DFT results

* CuNi3Ti4 (Pmm2): DFT (r2SCAN) formation enthalpy -0.29 eV atom⁻¹
* ThGeTe (P4/nmm): DFT-PBE formation enthalpy -0.96 eV atom⁻¹
* SrEuC2O6 (R3m): r²SCAN+rVV10 formation enthalpy -2.45 eV atom⁻¹
* Be2ZnMg2Se5 (C2): r²SCANh formation enthalpy -1.13 eV atom⁻¹
* Ag4Li2S3 (I-42m): DFT (r2SCAN) formation enthalpy -0.58 eV atom⁻¹
* Al4Zn5Mo3 (I4/mmm): DFT (r2SCAN) formation enthalpy -0.18 eV atom⁻¹
* PdCs2I4Br2 (I4/mmm): DFT (r2SCAN) formation enthalpy -1.02 eV atom⁻¹
* VCdBr6 (C2): r²SCAN+rVV10 formation enthalpy -0.94 eV atom⁻¹